crystal & symmetry & case & theory & result \\
\hline
PbSiO$_4$ & I4$_1$/amd & - & r2SCAN+rVV10 & V/N 11.6 Å^3/atom \\
BiCu$_2$SbS$_4$ & Pmn2$_1$ & (100) surface & r2SCAN+D4 & surface energy 0.49 J/m² \\
ordered Cd$_{0.5}$Zn$_{0.5}$P$_2$ & Pc & - & r²SCAN & formation energy -0.25 eV per atom \\
Co$_8$Mn$_7$CrS$_{16}$ (cobalt manganese chromium sulfide) & P$\bar{4}$ & - & r²SCAN & ρ 3.81 g/cc; formation energy ΔE$_{cp}$ relative to the most competing phases 35 meV atom⁻¹; energy of cohesion 4.26 eV per atom \\
Zr$_5$As$_3$O & P6$_3$/mcm & - & PBEsol & bulk modulus K 160 GPa \\
CaBePF & P4/nmm & - & HSE06 & calculated min. direct gap 2.03 eV; ρ 2.81 g/cc; formation energy ΔE$_{cp}$ relative to the most competing phases 2 meV atom⁻¹ \\
ordered BSe$_{0.5}$S$_{0.5}$ & R3m & H$_{i}$ & the study of a defect (r2SCAN+rVV10, against HSE06's band edges) & ΔH$_f$ of the defect at E$_F$ = E$_{VBM}$ + E$_g$/2 in its most favorable growth limit 2.46 eV \\
TlLu$_{15}$Bi$_{16}$O$_{48}$ (thallium lutetium bismuth oxide) & R3 & - & r2SCANh & formation energy -2.42 eV per atom \\
Zr19O4N17 & R3m & - & r²SCAN & ρ 6.87 g/cc; formation energy ΔE$_{cp}$ relative to the most competing phases 66 meV atom⁻¹; energy of cohesion 7.18 eV per atom; N(E$_F$) 0.12 per eV per atom \\
MnGa3O6 & P-1 & - & HSE06 & total magnetic moment per atom 0.00 Bohr magnetons per atom \\
Ga$_{14}$Se$_{19}$ (gallium selenide) & C2 & - & the study of doping limits (r2SCAN+rVV10, against HSE06's band edges) & n-type doping limit below the conduction band minimum 0.09 eV \\
Ti$_2$Au$_4$N (titanium gold nitride) & P$\bar{3}$m1 & no spin & r²SCAN & V/N 15.3 Å^3/atom \\
IrOsSbTeSeS & P21 & - & r2SCAN+rVV10 & shear modulus 101 GPa; Young's modulus E 249 GPa \\
Pb$_2$Bi$_2$Cu$_2$O$_4$TeSe & P4mm & - & r2SCAN+rVV10 & total magnetic moment per atom 0.00 Bohr magnetons per atom \\
MgSnI$_4$ (magnesium tin iodide) & P2$_1$/m & - & r²SCAN & total magnetic moment per atom 0.00 Bohr magnetons per atom \\
KNaSbAsF$_{10}$ & P1 & - & r2SCAN+rVV10 & shear modulus 6 GPa; Young's modulus E 15 GPa \\
kyanite-type Al$_2$GeO$_5$ & - & (010) surface & r²SCAN & surface energy 1.32 J/m² \\
MgNiIn4Al4F30 & P-1 & - & HSE06 & calculated min. direct gap 3.86 eV \\
Th$_5$Be$_4$Ga$_2$Ge$_2$Si$_3$ & Cmcm & (010) surface & r²SCAN & non-dissociative H$_2$ adsorption energy with the r2SCAN functional -0.14 eV \\
La$_3$O$_4$ (lanthanum oxide) & P$\bar{3}$m1 & - & r²SCAN & ρ 6.19 g/cc; formation energy ΔE$_{cp}$ relative to the most competing phases 22 meV atom⁻¹; energy of cohesion 6.79 eV per atom \\
Ti$_2$GeO$_6$ & P4$_2$/mnm & - & r²SCAN & formation energy -2.79 eV per atom \\
Li6Sr2PbO6 & R-3 & - & r²SCAN & bulk modulus K 85 GPa \\
Na$_2$ZnSiSe$_3$S & P1 & - & r2SCAN+rVV10 & flatness of the equilibrium crystal habit 1.08; percentage area of the main crystallographic form in the equilibrium habit 24 %; sphericity of the equilibrium crystal shape 0.88 \\
Y5HfAl3Si6 & Imm2 & - & r²SCAN & total magnetic moment per atom 0.00 Bohr magnetons per atom \\